DFT results

At the DFT-r2SCAN level, a neutral yttrium vacancy (VY) in Y₃O (space group P6₃22) (24-atom supercell) shows a density of states within about 0.4 eV of the Fermi level of 1.084 states/eV per atom. At the HSEsol level, Cu₃SbSe₄ (space group P4̄3m) shows a density of states within about 0.4 eV of the Fermi level of 0.194 states/eV per atom.